{"compound": "CaCoB", "space_group": "P4/nmm", "method": "r2SCAN+rVV10", "magnetic moment [μB/atom]": 0.00}
{"compound": "sillimanite (Al2SiO5)", "space_group": "Pnma", "method": "r2SCAN+rVV10", "magnetic moment [μB/atom]": 0.00}